Computed values

compound; space group; system; method; remark; atomic volume [Å³/atom]
rhombohedral AgAuSrSnCl₆; R3, no. 146; -; r²SCAN; -; 29.1
Mg2CdZnO4; R3m; +2% uniaxial strain along [0001]; PBEsol; -; 10.4
trigonal HfMoS₃Te; P3m1, no. 156; -; rVV10; -; 21.9
monoclinic Ta₅Pt; C2/m, no. 12; -; optB88-vdW; -; 17.6
hexagonal CeTeH; P6₃/mmc, no. 194; -; r²SCAN; -; 22.1
tetragonal CaMg₂NP; P4/mmm, no. 123; -; PET-OMAD-S (machine-learned potential); -; 16.4
CsBrF2; C2/m; -; PET-MAD-S 1.6 (machine-learned potential); -; 30.6
orthorhombic SrTiSi₂O₇; Cmcm, no. 63; uniaxial strain ε = +0.75% along [001]; r²SCAN; -; 12.5
Hf3TiSn8; P422; -; PET-OMat-S (machine-learned potential); -; 24.6
rock-salt barium oxide; Fm3̄m, no. 225; (001) plane strained biaxially by -2.4%; LDA; -; 19.7
cubic BeCd₃S₄; P4̄3m, no. 215; -; PBEsol; -; 21.6
tetragonal Mg₂SnSiN₄; I4̄2m, no. 121; under an applied pressure of 15 GPa; PBEsol; -; 11.2
hexagonal TaV₂N₃; P6₃mc, no. 186; -; MACE-MPA-0 (machine-learned potential); doubtful: it relaxed to a cell whose proportions differ from the given one's by over 8%; 11.2
ScY2AlN4; R-3m; -; PET-MAD-S 1.6 (machine-learned potential); -; 12.2
tetragonal Ti₃CuZn₂; P4mm, no. 99; -; LDA; -; 14.1
tetragonal RuCu₃Al₄; P4/mmm, no. 123; -; PBEsol; -; 13.0
hexagonal Hf₂CSb; P6₃/mmc, no. 194; -; PBEsol; -; 16.9
tetragonal Al₂S₂Te; I4₁md, no. 109; -; HSE06; -; 25.7
PdGeTe; Pmn21; -; WC; -; 21.3
CaPbSeO6; P312; -; r2SCAN+rVV10; -; 13.0
Cd3SSe2; C2/m; -; PBEsol; -; 21.5
trigonal Ca₂GeTe₃; P3̄m1, no. 164; -; PET-OMAD-S (machine-learned potential); -; 29.6
orthorhombic Zr₃Ti₃Te₄; Amm2, no. 38; uniaxial strain ε = +1% along [100]; LDA; -; 22.7
AgCuTl2S4; I-42m; -; HSE06; -; 24.0